ωB97M-V/SMD//B3LYP-D4 run on oxidative attack of H2SO5 on the Si–Ge bond of the SiH(GeH3)(OH)–GeH3 cluster model of SiGe in water, extra explicit H2O: 3, etchant: 1 M and preassociated, oxidation: multistep (remark: this method missed its lab check; probably too high, as this functional overestimates saddles with a long O-O bond) finished: electronic energy of the third transition state relative to the separated reactants (Si-O forms, Ge-O forms, Si-Ge breaks, O-O breaks and H transfer) = 44.1 kJ/mol
ωB97M-V/SMD//B3LYP-D4 run on Sc-N bond cleavage of ScCl2(H2O)-NHSc(OH)2(H2O) by aqueous H2O2 on a path conserving the O-O bond of H2O2, with ScCl2(H2O)-NHSc(OH)2(H2O) a cluster model of ScN, pathway with the entering group first bound to the metal, at 1 M etchant with 3 more explicit waters (remark: this method missed its lab check; no saddle was found, so a constrained structure stands in for it; includes the metal's uptake of water; the metal may hold too few waters; forms with a further bridge, which can be much lower, were left out) finished: electronic energy of the third transition state relative to the separated reactants (Sc-N breaks) = -112.0 kJ/mol